First-principles data

When V2Cu in P21/m is calculated with r2SCAN, the net spin moment is 0.00 Bohr magnetons per atom.
We ran r2SCAN on Cd2ZnTe2Se in Cm and found that its volume is 30.7 Å^3/atom.
When HgBiAs in P3m1 is calculated with r2SCAN+rVV10, for the best-conducting or the mean polarisation (remark: above a zero of ε1 at 1.07 eV that is too damped to count), the lowest plasmon energy for the most conductive or the average polarisation is 6.63 eV.
When Ba4Pt2Br in R-3m is calculated with r2SCAN+rVV10, the volume is 39.0 Å^3/atom.
When Zn3BeSe4 in I-42m (temperature: 300, grain: 20) is calculated with Boltzmann equation in r2SCAN, the κ_l,avg (300 K, phonon BTE, r2SCAN) is 15.14 W/(m·K), the lowest directional κ_L at 300 K (r2SCAN, phonon BTE) is 14.60 W/(m·K), the max-to-min anisotropy ratio of the phonon thermal conductivity at 300 K from r²SCAN BTE calculations is 1.06, the mean relative phonon linewidth at 300 K (BTE, r2SCAN) is 0.67 %, the fraction of the phonon thermal conductivity carried by interband tunneling at 300 K (r2SCAN BTE) is 0.71 % and the isotropically averaged lattice contribution to the thermal conductivity for a crystallite size of 20 nm at 300 K (DFT, r2SCAN) is 2.96 W/(m·K).
When the (0001) surface of TmMn6Ga2Sn4 in P6/mmm is calculated with r2SCAN, the work function φ is 4.59 eV.
When Cd3Te2S in Cc (temperature: 600, bands: hse06, carriers: electrons, doping: 19) is calculated with phonons at Γ and the response to a field (r2SCAN), the static dielectric constant used in AMSET is 10.6 and the effective polar optical phonon energy ħω_po is 24 meV.
When a (12-38)-oriented Ti3Co4Zn surface in R-3m is calculated with r2SCAN, the work function φ is 3.81 eV.
When Cu3AsO4 in I-42m is calculated with r2SCAN, the ρ is 5.69 g/cm³, the decomposition energy ΔE_d (compound minus competing phases) is 157 meV per atom and the DOS(E_F) is 0.26 per eV per atom.
We ran r2SCAN+rVV10 on NaInSn2 in P212121 and found that its E_f is -0.21 eV/atom.
We ran r2SCAN on a (010)-oriented ThRe2Al10 surface in Cmcm and found that its surface energy σ is 1.57 J m-2.
We ran HSE06 on Cu3TiO4 in P2/m and found that its ω_max(Γ) in HSE06 without LO-TO splitting is 802 cm^-1, its HSE06 differential Raman cross section per unit volume of the most intense peak above 50 cm⁻¹ is 404.7 10⁻⁹ per cm and steradian, its HSE06 Raman efficiency summed over all non-longitudinal modes above 50 cm⁻¹ is 1251.6 10⁻⁹ per cm and steradian and its area of the most intense Raman band as a percentage of the total spectral area (HSE06) is 32 %.
When CoInF6 in R-3 is calculated with r2SCAN, the G-modulus is 29 GPa and the elastic modulus (E) is 65 GPa.
We ran DD-r2SCANH with spin-orbit coupling on Cu2ZnIn2S5 in Cm and found that its calculated band gap is 1.13 eV.
We ran r2SCAN on HfNbInC in P63mc and found that its E_f is -0.68 eV/atom.
We ran r2SCAN on Cu4Zn3Ga in P4/mmm and found that its CIELAB a* − b* is 4.2.